Task: estimate the r2SCAN meta-GGA result for hexagonal lanthanum trialuminide (LaAl3) in P63/mmc, no. 194.
Answer: volume 21.1 Å³ per atom